DFT results

Formula & Symmetry & System & Method & Remark & Result \\
\hline
zeta-niobium pentoxide & - & point defect Ta_i, using elemental reference phases for the atomic chemical potentials & DFT-HSE06 & a lower state may be missing; the guest may have taken a host atom's site; a hybrid suits this metal reservoir poorly; not checked against measurements & defect formation energy of the +3 charge state for E_F at the valence band edge -11.66 eV; defect formation energy of the +2 charge state for E_F at the valence band edge -8.13 eV \\
monoclinic GaAl7N8 & Cm & point defect Hf_Al, ordered alloy, Wyckoff position 4b coordinated by 4 N atoms at 1.89 Å on average, in the growth limit that minimizes the defect formation energy, with Hf and Al chemical potentials of -2.63 and -1.96 eV referenced to the pure elements & r2SCAN with HSE06 band edges + a polaron self-interaction correction & not checked against measurements & defect formation energy of the 0 charge state for E_F at the valence band edge 3.03 eV \\
magnesium aluminate spinel & - & point defect N_O, under the most favourable growth conditions for the dopant, Δμ_N = -1.03 eV and Δμ_O = -4.13 eV relative to the elemental phases & r2SCAN with HSE06 band edges & not checked against measurements & defect formation energy of the +2 charge state for E_F at the valence band edge 0.30 eV; defect formation energy of the +1 charge state for E_F at the valence band edge 1.42 eV; defect formation energy of the 0 charge state for E_F at the valence band edge 3.06 eV; defect formation energy of the -1 charge state for E_F at the valence band edge 5.96 eV; formation energy with the Fermi level at midgap 2.37 eV \\
baddeleyite (zirconia) & - & point defect B_O, 4e Wyckoff site, 3 Zr + 1 O neighbours, mean distance 2.21 Å, most favourable growth conditions, Δμ_B = -1.4 eV and Δμ_O = -5.42 eV relative to the elemental phases & r2SCAN with HSE06 band edges & not checked against measurements & defect formation energy of the -2 charge state for E_F at the valence band edge 13.64 eV; defect formation energy of the -3 charge state for E_F at the valence band edge 18.08 eV \\
cubic strontium titanate & - & point defect Cu_Sr, under the most favourable growth conditions for the dopant, Δμ_Cu = -0.47 eV and Δμ_Sr = -6.15 eV relative to the elemental phases & r2SCAN with HSE06 band edges & not checked against measurements & defect formation energy of the +1 charge state for E_F at the valence band edge -0.15 eV; defect formation energy of the 0 charge state for E_F at the valence band edge 1.20 eV; defect formation energy of the -1 charge state for E_F at the valence band edge 3.50 eV; formation energy with the Fermi level at midgap 1.20 eV \\
alpha-quartz silica & - & point defect Li_i, under the most favourable growth conditions for the dopant, Δμ_Li = -1.43 eV relative to the elemental phase & r2SCAN with HSE06 band edges & a lower state may be missing; not checked against measurements & defect formation energy of the +1 charge state for E_F at the valence band edge -4.33 eV; formation energy with the Fermi level at midgap -0.43 eV \\
tetragonal lead titanate & - & point defect Ru_Pb, under the most favourable growth conditions for the dopant, Δμ_Ru = 0 eV and Δμ_Pb = -0.9 eV relative to the elemental phases & r2SCAN with HSE06 band edges & not checked against measurements & defect formation energy of the -2 charge state for E_F at the valence band edge 6.14 eV; formation energy with the Fermi level at midgap 2.19 eV \\
wurtzite aluminum nitride & P63mc & point defect Mg_Al, under the most favourable growth conditions for the dopant, Δμ_Mg = -0.85 eV and Δμ_Al = -2.23 eV relative to the elemental phases & r2SCAN with HSE06 band edges + a polaron self-interaction correction & not checked against measurements & defect formation energy of the 0 charge state for E_F at the valence band edge 2.16 eV \\
cubic In4AsP3 & P-43m & point defect Na_i, ordered alloy, at the chemical-potential limit that minimizes the defect formation energy, μ_Na = -0.7 eV referenced to the element & r2SCAN+rVV10 with HSE06 band edges & a lower state may be missing; not checked against measurements & defect formation energy of the +1 charge state for E_F at the valence band edge -0.09 eV; formation energy with the Fermi level at midgap 0.48 eV \\
zinc-blende indium arsenide & F-43m & point defect Sb_In, under the most favourable growth conditions for the dopant, Δμ_Sb = -0.02 eV and Δμ_In = -0.72 eV relative to the elemental phases & r2SCAN+rVV10 with HSE06 band edges & not checked against measurements & defect formation energy of the +2 charge state for E_F at the valence band edge 0.19 eV; formation energy with the Fermi level at midgap 0.61 eV \\
hexagonal lanthanum oxide & - & point defect Er_La, at chemical potentials of 0 eV (Er) and 0 eV (La) with respect to the elemental reference phases & r2SCAN with HSE06 band edges & the defect may not keep this charge in a larger cell; the guest's 4f shell is frozen; not checked against measurements & defect formation energy of the -2 charge state for E_F at the valence band edge 10.59 eV \\
Pb2ZrTiO6 & R3m & Ge on Ti's site, in the growth that favours it most, with chemical potentials relative to the elements of -0.8 eV for Ge and -5.26 eV for Ti & r2SCAN with HSE06 band edges & not checked against measurements & defect formation energy of the +2 charge state for E_F at the valence band edge 0.67 eV; defect formation energy of the +1 charge state for E_F at the valence band edge 0.34 eV; defect formation energy of the 0 charge state for E_F at the valence band edge 0.42 eV; formation energy with the Fermi level at midgap 0.42 eV \\